Crystal; Space group; Case; Theory; Remark; Result
NaPtPO4; I4/mcm; -; r²SCAN; -; formation energy -1.7 eV/atom
Mg3ZnO4; Pm-3m; -1.5% uniaxial strain along [111]; PBEsol; -; volume 9 Å³/atom
bismuth niobate; No. 36; uniaxial [010] strain of +2.25%, laterally clamped; r2SCAN+D3(BJ); -; "mean electronic relative permittivity 5.837; long-wavelength refractive index (mean over directions) 2.416"
RhCu2Al; P4/mmm; -; vdW-DF; without LO-TO splitting; highest zone-center phonon 272 cm-1